Mg$_3$Zn$_5$S$_7$Se in No. 156 by PET-MAD-S 1.6 (machine-learned potential) => lowest optical phonon at the zone centre (negative if imaginary) 26.98 cm⁻¹, mean lattice thermal conductivity at 300 K 12.53 W/(m K), lattice thermal conductivity across the c axis at 300 K 14.88 W/(m K), lattice thermal conductivity along the c axis at 300 K 7.845 W/(m K), mean lattice thermal conductivity at 300 K with a single isotope of each element 13.06 W/(m K)
K$_2$NaSbO$_4$ in No. 82 by PBEsol+D3 => calculated smallest direct gap 2.917 eV
LiScSTe in No. 156 by HISS => calculated band gap 2.15 eV
BaSnTe$_2$ in No. 166 by PET-OMat-S (machine-learned potential) => shear modulus (Hill average) 17.78 GPa, Young's modulus (Hill average) 45.18 GPa, elastic constant C11 53.44 GPa, elastic constant C12 16.58 GPa, elastic constant C13 26.29 GPa, elastic constant C33 50.61 GPa